Task: estimate the the study of doping limits (r2SCAN, against HSE06's band edges) result for monoclinic ZnSrB2O5 (C2, monoclinic).
Answer: depth of the n-type pinning level below the bottom of the conduction band 1.26 eV, p-type doping limit relative to the valence band maximum 1.29 eV and lower of the n-type and p-type doping limits 1.26 eV

Q: What does DFT (r2SCAN) give for hexagonal PtGe (P6_3/mmc, hexagonal)?
A: The bulk modulus is 167 GPa.

Task: estimate the DFT (r2SCAN) result for a (101)-oriented surface of monoclinic W2Ba2N5 (P2_1/c, monoclinic).
Answer: surface energy per unit area 0.72 J m⁻²

Q: What does DFT (PBEsol) give for a (0001)-oriented surface of hexagonal La5Ge3 (P6_3/mcm, hexagonal)?
A: The surface energy per unit area is 0.83 J m⁻².

Q: What does DFT (r2SCAN) give for a neutral Va_O center in high-BaSi2O5 (O-rich chemical potentials)?
A: The defect formation enthalpy ΔH_f is 5.43 eV.

Task: estimate the hybrid DFT (HSE06) result for beta-VAg3O4.
Answer: computed bandgap energy 2.02 eV

Q: What does DFT (r2SCAN) give for a (001)-oriented surface of tetragonal Mg6BaSi2 (P4/mmm, tetragonal)?
A: The surface energy per unit area is 0.75 J m⁻².

Task: estimate the DFT (r2SCAN) result for Sn8Ge15ReO48 (P1).
Answer: modulus of elasticity in shear 47 GPa and tensile modulus 117 GPa

Task: estimate the DFT (r2SCAN) result for ilmenite-type ZnGeO3 (R-3).
Answer: m*_DOS,e 0.25 m0, hole DOS mass 10.38 m0, smallest splitting between the lowest and next conduction bands near the conduction band minimum 3.65 eV, m*_e along the lightest axis 0.25 m0, electron effective mass in the heaviest direction 0.26 m0 and energy separation between the CBM and the opposite-spin conduction band edge 0.00 eV

Task: estimate the DFT (r2SCAN) result for rhombohedral BiSr4O6 (R-3c, rhombohedral).
Answer: theoretical density 5.99 g cm⁻³, formation energy ΔE_cp relative to the most competing phases 93 meV atom⁻¹ and cohesive energy 4.84 eV/atom

Q: What does hybrid DFT (HSE06) give for NaFeSnO4 (Pmc21)?
A: The mean atomic volume is 11.2 Å3/atom.

Q: What does DFT (r2SCAN) give for the (113) surface of MgPd5Sb (P4/mmm)?
A: The surface energy per unit area is 1.37 J m⁻².

Q: What does r2SCAN+rVV10 give for Zr4As3 (I-43d)?
A: The theoretical density is 7.26 g cm⁻³, the formation energy ΔE_cp relative to the most competing phases is 55 meV atom⁻¹, the cohesive energy is 5.94 eV/atom and the DOS(E_F) is 0.61 per eV per atom.

Q: What does r2SCAN+rVV10 give for cubic NiV3 (Pm-3n, cubic)?
A: The bulk modulus is 209 GPa.

Q: What does DFT (r2SCAN) give for rhombohedral SrMgC2O6 (R-3c, rhombohedral)?
A: The modulus of elasticity in shear is 32 GPa and the tensile modulus is 86 GPa.

Q: What does HSE06, of the electrons alone, at long wavelengths give for monoclinic W2BiAgO8 (C2/m, monoclinic)?
A: The birefringence is 0.110 and the refractive index (RI) is 2.148.